Simulation summary

ScHfGa6 in P4/mmm by DFT-PBEsol → ρ(300 K) 12.1 micro-ohm cm